Simulation summary

Calculations on the gas-phase addition RuOF4 + N2H4 → Ru(NH2NH)(OH)F4 with r²SCAN-D4//ωB97X-D3(BJ) (remark: not checked against measurements; spin-contaminated) yield a H(products) − H(reactants) at 298 K of -217.8 kJ/mol.
With PBE0-D3(BJ)//ωB97X-D3(BJ), we obtain for the gas-phase proton-transfer reaction TaH(CH₃)₂Cl₂ + H₂ → TaH₂(CH₃)Cl₂ + CH₄ (remark: the same calculation in ωB97M-V missed its lab check on transition metals' reaction enthalpies) a H(products) − H(reactants) at 298 K of -8.7 kJ/mol.
With r²SCAN-D4//ωB97X-D3(BJ), we obtain for the gas-phase proton-transfer reaction PtF₆ + CH₃CH₂OH → Pt(CH₃CH₂O)F₅ + HF (remark: the same calculation in ωB97M-V missed its lab check on transition metals' reaction enthalpies; strong spin-orbit coupling is left out) a H(products) − H(reactants) at 298 K of -132.0 kJ/mol.
Calculations on the gas-phase ligand exchange Co(acac)2 + SiCl4 → Co(acac)Cl + SiCl3OC(CH3)(CHC(CH3)(O)) (acac: acetylacetonate) with r²SCAN-D4//ωB97X-D3(BJ) (remark: not checked against measurements) yield a H(products) − H(reactants) at 298 K of 56.5 kJ/mol.
With PW6B95-D3(BJ)//ωB97X-D3(BJ), we obtain for the gas-phase protolysis MoHCp(CO)3 + N2H4 → Mo(NH2NH)Cp(CO)3 + H2 (remark: the same calculation in ωB97M-V missed its lab check on transition metals' reaction enthalpies) a H(products) − H(reactants) at 298 K of 73.9 kJ/mol.
With PBE0-D3(BJ)//ωB97X-D3(BJ), we obtain for the gas-phase protolysis NbH3Cp2 + HCOOH → NbH3(HCOO)Cp + CpH (remark: the same calculation in ωB97M-V missed its lab check on transition metals' reaction enthalpies) a H(products) − H(reactants) at 298 K of 102.7 kJ/mol.
Calculations on the gas-phase proton-transfer reaction ScCl₃ + PH₃ → Sc(PH₂)Cl₂ + HCl with CCSD(T)//ωB97X-D3(BJ) (remark: the same calculation in ωB97M-V missed its lab check on transition metals' reaction enthalpies) yield a H(products) − H(reactants) at 298 K of 157.2 kJ/mol.
Calculations on the gas-phase proton-transfer reaction B(CH₃)₃ + CH₃CH₂OH → B(CH₃)₂(OCH₂CH₃) + CH₄ with ωB97M-V//ωB97X-D3(BJ) yield a H(products) − H(reactants) at 298 K of -143.2 kJ/mol, a ΔG of reaction at 100 °C and 1 bar of -132.0 kJ/mol, a ΔG of reaction at 200 °C and 1 bar of -129.1 kJ/mol, a ΔG of reaction at 300 °C and 1 bar of -126.1 kJ/mol and a ΔG of reaction at 400 °C and 1 bar of -123.1 kJ/mol.
Calculations on the gas-phase proton-transfer reaction SiH₂Cl₂ + HBr → SiH₂BrCl + HCl with PBE0-D3(BJ)//ωB97X-D3(BJ) yield a H(products) − H(reactants) at 298 K of 3.6 kJ/mol.
Calculations on the gas-phase oxidative addition CuCp + HCl → CuHCpCl with PW6B95-D3(BJ)//ωB97X-D3(BJ) (remark: the same calculation in ωB97M-V missed its lab check on transition metals' reaction enthalpies; a species has a lower, rearranged form; the path may end in a higher isomer of the product; a species is a high-lying triplet, not what would really form) yield a H(products) − H(reactants) at 298 K of 83.9 kJ/mol.
Calculations on the gas-phase proton-transfer reaction TiCl₄ + CH₃SH → Ti(CH₃S)Cl₃ + HCl with CCSD(T)//ωB97X-D3(BJ) (remark: the same calculation in ωB97M-V missed its lab check on transition metals' reaction enthalpies) yield a H(products) − H(reactants) at 298 K of 39.2 kJ/mol.
Calculations on the gas-phase ligand exchange Ta(CH3)2F3 + Al(CH3)3 → Ta(CH3)3F2 + Al(CH3)2F with ωB97M-V//ωB97X-D3(BJ) (remark: not checked against measurements) yield a H(products) − H(reactants) at 298 K of -14.1 kJ/mol, a ΔG of reaction at 100 °C and 1 bar of -15.9 kJ/mol, a ΔG of reaction at 200 °C and 1 bar of -16.3 kJ/mol, a ΔG of reaction at 300 °C and 1 bar of -16.6 kJ/mol and a ΔG of reaction at 400 °C and 1 bar of -17.0 kJ/mol.
Calculations on the gas-phase protolysis Rh(NH2)2Cl + NH3 → Rh(NH2)3 + HCl with r²SCAN-D4//ωB97X-D3(BJ) (remark: the same calculation in ωB97M-V missed its lab check on transition metals' reaction enthalpies) yield a H(products) − H(reactants) at 298 K of 51.9 kJ/mol.
With CCSD(T)//ωB97X-D3(BJ), we obtain for the gas-phase silylation InF3 + SiHCl3 → In(SiCl3)F2 + HF (remark: not checked against measurements) a H(products) − H(reactants) at 298 K of 0.4 kJ/mol.
Calculations on the gas-phase proton-transfer reaction ScClF₂ + HF → ScF₃ + HCl with PBE0-D3(BJ)//ωB97X-D3(BJ) (remark: the same calculation in ωB97M-V missed its lab check on transition metals' reaction enthalpies) yield a H(products) − H(reactants) at 298 K of -12.5 kJ/mol.
Calculations on the gas-phase reaction Mo(CO)5 + SiF(OH)(OSiH3)2 → MoH(OSiF(OSiH3)2)(CO)5 (second reactant: a molecular model of a silanol beside a fluoride; surface modeled: silica) with ωB97M-V//ωB97X-D3(BJ) (remark: not checked against measurements; the path may end in a higher isomer of the product) yield a H(products) − H(reactants) at 298 K of -36.2 kJ/mol, a ΔG of reaction at 100 °C and 1 bar of 35.1 kJ/mol, a ΔG of reaction at 200 °C and 1 bar of 55.1 kJ/mol, a ΔG of reaction at 300 °C and 1 bar of 75.0 kJ/mol and a ΔG of reaction at 400 °C and 1 bar of 94.9 kJ/mol.
With CCSD(T)//ωB97X-D3(BJ), we obtain for the vapor-phase conversion of NbF₅ and BBr₃ into NbBrF₄ and BBr₂F by exchange of ligands (remark: not checked against measurements) a H(products) − H(reactants) at 298 K of -38.7 kJ/mol.
Calculations on the gas-phase insertion RhCl3 + SiF2 → Rh(SiClF2)Cl2 with CCSD(T)//ωB97X-D3(BJ) (remark: the same calculation in ωB97M-V missed its lab check on transition metals' reaction enthalpies; a ground state's spin is unsure; a large T1 diagnostic) yield a H(products) − H(reactants) at 298 K of -311.6 kJ/mol.
Calculations on the protolytic cleavage of a ligand from MoF₅ by (CH₃)₂NNH₂ yielding Mo(CH₃N(CH₃)NH)F₄ and HF in the gas phase with ωB97M-V//ωB97X-D3(BJ) (remark: this method missed its lab check on transition metals' reaction enthalpies) yield a H(products) − H(reactants) at 298 K of -62.6 kJ/mol, a ΔG of reaction at 100 °C and 1 bar of -45.3 kJ/mol, a ΔG of reaction at 200 °C and 1 bar of -41.2 kJ/mol, a ΔG of reaction at 300 °C and 1 bar of -37.5 kJ/mol and a ΔG of reaction at 400 °C and 1 bar of -33.9 kJ/mol.
With CCSD(T)//ωB97X-D3(BJ), we obtain for the vapor-phase conversion of WOF₄ and SiH(CH₃)₃ into WH(O)F₃ and SiF(CH₃)₃ by exchange of ligands (remark: not checked against measurements) a H(products) − H(reactants) at 298 K of -23.4 kJ/mol.
With PBE0-D3(BJ)//ωB97X-D3(BJ), we obtain for the gas-phase abstraction Pt(CH3)2(cod) + O → Pt(cyclo[CH2CH2CHCHCH2CHCHCH])(CH3)2 + OH (cod: 1,5-cyclooctadiene) (remark: the same calculation in ωB97M-V missed its lab check on transition metals' reaction enthalpies) a H(products) − H(reactants) at 298 K of -64.4 kJ/mol.
Calculations on the gas-phase abstraction Rh(CH3NC(CH3)NCH3)(CO)₂ + Br → Rh(CH₃NC(CH₃)NCH₂)(CO)₂ + HBr (Me-amd: N,N'-dimethylacetamidinate) with PBE0-D3(BJ)//ωB97X-D3(BJ) (remark: the same calculation in ωB97M-V missed its lab check on transition metals' reaction enthalpies) yield a H(products) − H(reactants) at 298 K of -14.0 kJ/mol.
Calculations on the gas-phase protolysis Co(CH2CHCH2)(CO)3 + CH3CH(CH3)OH → Co(CH3CH(CH3)O)(CO)3 + CH3CHCH2 with PW6B95-D3(BJ)//ωB97X-D3(BJ) (remark: the same calculation in ωB97M-V missed its lab check on transition metals' reaction enthalpies) yield a H(products) − H(reactants) at 298 K of 21.1 kJ/mol.
With PBE0-D3(BJ)//ωB97X-D3(BJ), we obtain for the gas-phase ligand exchange NiCp(NO) + Al(CH3)3 → Ni(CH3)(NO) + Al(CH3)2Cp (remark: not checked against measurements; spin-contaminated) a H(products) − H(reactants) at 298 K of 137.2 kJ/mol.
With ωB97M-V//ωB97X-D3(BJ), we obtain for the gas-phase abstraction Sn(CH3)4 + H → Sn(CH2)(CH3)3 + H2 a H(products) − H(reactants) at 298 K of -1.4 kJ/mol, a ΔG of reaction at 100 °C and 1 bar of -20.1 kJ/mol, a ΔG of reaction at 200 °C and 1 bar of -25.2 kJ/mol, a ΔG of reaction at 300 °C and 1 bar of -30.4 kJ/mol and a ΔG of reaction at 400 °C and 1 bar of -35.6 kJ/mol.
With ωB97M-V//ωB97X-D3(BJ), we obtain for the gas-phase protolysis Si(OCH3)3(OH) + H2O → Si(OCH3)2(OH)2 + CH3OH a H(products) − H(reactants) at 298 K of 3.6 kJ/mol, a ΔG of reaction at 100 °C and 1 bar of -1.9 kJ/mol, a ΔG of reaction at 200 °C and 1 bar of -3.9 kJ/mol, a ΔG of reaction at 300 °C and 1 bar of -6.1 kJ/mol and a ΔG of reaction at 400 °C and 1 bar of -8.3 kJ/mol.
Calculations on the gas-phase ligand exchange CpNi(allyl) + SiCl(CH₃)₃ → CpNiCl + Si(CH₂CHCH₂)(CH₃)₃ with ωB97M-V//ωB97X-D3(BJ) (remark: not checked against measurements) yield a H(products) − H(reactants) at 298 K of 33.1 kJ/mol, a ΔG of reaction at 100 °C and 1 bar of 21.0 kJ/mol, a ΔG of reaction at 200 °C and 1 bar of 18.7 kJ/mol, a ΔG of reaction at 300 °C and 1 bar of 16.6 kJ/mol and a ΔG of reaction at 400 °C and 1 bar of 14.6 kJ/mol.
With CCSD(T)//ωB97X-D3(BJ), we obtain for the gas-phase oxidative addition of SiHCl₃ to MoCl₄ to form MoH(SiCl₃)Cl₄ (remark: the same calculation in ωB97M-V missed its lab check on transition metals' reaction enthalpies) a H(products) − H(reactants) at 298 K of 122.1 kJ/mol.
With r²SCAN-D4//ωB97X-D3(BJ), we obtain for Cu(iPr-amd)(g) + Al(C₂H₅)₃(g) → Cu(C₂H₅)(g) + Al(iPr-amd)(C₂H₅)₂(g) (iPr-amd: N,N'-diisopropylacetamidinate) (remark: not checked against measurements) a H(products) − H(reactants) at 298 K of -143.5 kJ/mol.
Calculations on the gas-phase proton-transfer reaction BBr(OCH₃)₂ + CH₃OH → B(OCH₃)₃ + HBr with PW6B95-D3(BJ)//ωB97X-D3(BJ) yield a H(products) − H(reactants) at 298 K of -53.5 kJ/mol.
Calculations on the gas-phase oxygen transfer Ru(CH3)Cp(CO) + N2O → RuO(CH3)Cp(CO) + N2 with ωB97M-V//ωB97X-D3(BJ) (remark: this method missed its lab check on transition metals' reaction enthalpies) yield a H(products) − H(reactants) at 298 K of -151.0 kJ/mol, a ΔG of reaction at 100 °C and 1 bar of -152.5 kJ/mol, a ΔG of reaction at 200 °C and 1 bar of -153.2 kJ/mol, a ΔG of reaction at 300 °C and 1 bar of -154.0 kJ/mol and a ΔG of reaction at 400 °C and 1 bar of -154.8 kJ/mol.
With ωB97M-V//ωB97X-D3(BJ), we obtain for the gas-phase oxidative addition Ru(dmbd)(CO)2 + SiH2Cl2 → Ru(SiH2Cl)(dmbd)Cl(CO)2 (dmbd: 2,3-dimethylbutadiene) (remark: this method missed its lab check on transition metals' reaction enthalpies) a H(products) − H(reactants) at 298 K of -76.7 kJ/mol, a ΔG of reaction at 100 °C and 1 bar of -6.9 kJ/mol, a ΔG of reaction at 200 °C and 1 bar of 11.7 kJ/mol, a ΔG of reaction at 300 °C and 1 bar of 30.1 kJ/mol and a ΔG of reaction at 400 °C and 1 bar of 48.2 kJ/mol.